DFT results

Within ωB97X-D3(BJ), gaseous RhCp(CO)(py)⁺ (doublet, cation of: carbonyl(cyclopentadienyl)(pyridine)rhodium) is found to have a Hirshfeld ρs(CO ligand) of 0.06 and a Hirshfeld spin population on the pyridine ligand of 0.04.
gaseous RhCp(CO)(NMe3)⁺ (doublet, cation of: carbonyl(cyclopentadienyl)(trimethylamine)rhodium) was studied in ωB97X-D3(BJ), where its Hirshfeld ρs(CO ligand) equals 0.05 and its Hirshfeld spin population on the trimethylamine ligand equals 0.04.
gaseous IrCp(CO)(PMe3)⁻ (doublet, anion of: carbonyl(cyclopentadienyl)(trimethylphosphine)iridium) was studied in ωB97X-D3(BJ) (remark: the ion is at best metastable), where its Hirshfeld ρs(CO ligand) equals 0.19 and its Hirshfeld spin population on the PMe3 ligand equals 0.13.
gaseous CoCp(CO)(N2)⁻ (doublet, anion of: carbonyl(cyclopentadienyl)(dinitrogen)cobalt) was studied in ωB97X-D3(BJ) (remark: the ion is at best metastable), where its Hirshfeld ρs(CO ligand) equals -0.30 and its Hirshfeld spin population on the dinitrogen ligand equals -0.19.
gaseous IrCp(CO)(CNMe)⁺ (doublet, cation of: carbonyl(cyclopentadienyl)(methyl isocyanide)iridium) was studied in ωB97X-D3(BJ), where its Hirshfeld ρs(CO ligand) equals 0.10 and its Hirshfeld spin population on the methyl isocyanide ligand equals 0.08.